hybrid DFT (HSE06) run on Hf2O (Pnnm, No. 58), (001)-oriented surface, 7.9-Å-thick slab finished: electron work function = 3.28 eV
HISS run on Ti5B6 (Cmmm, No. 65), Nb_Ti defect (site 3 of 3), 1/20 substitution (remark: doubtful: the average over energy may be far from the value at the Fermi level itself, and can even change the other way) finished: N(E) within ~0.4 eV of EF = 0.274 states/eV per atom
DFT (r2SCAN) run on BaZnIn3 (I4mm, No. 107), neutral B_i defect, 25-atom supercell finished: N(E) within ~0.4 eV of EF = 0.312 states/eV per atom
HISS run on Ba4SrGaAl5 (P-6m2), neutral Al-on-Ba antisite (14-fold site), 44-atom cell finished: N(E) within ~0.4 eV of EF = 0.489 states/eV per atom